Crystal; Space group; Method; Volume [Å³ per atom]
TaWCr2P4; Amm2; DFT (r2SCAN); 13.7